Calculated properties

r²SCAN predicts that V3Cr3Sn2 [R32] (1 + 1 superlattice) has a mean density of states in a window of roughly ±0.4 eV centred on EF of 0.669 states/eV per atom. GGA-PBEsol gives SrRhNiBiSb [P4/nmm, tetragonal] (1 + 1 superlattice) a mean density of states in a window of roughly ±0.4 eV centred on EF of 0.639 states/eV per atom. GGA-PBEsol predicts that FeAuGa2 [Pmma, orthorhombic] has a mean density of states in a window of roughly ±0.4 eV centred on EF of 0.663 states/eV per atom, a spin polarization ratio near the Fermi energy of -33.34 % and a largest local spin magnetic moment μ_spin of 1.133 μ_B. optPBE-vdW gives Sc2Ti2GaGe [P4/nmm] (2 + 2 superlattice) a mean density of states in a window of roughly ±0.4 eV centred on EF of 1.016 states/eV per atom.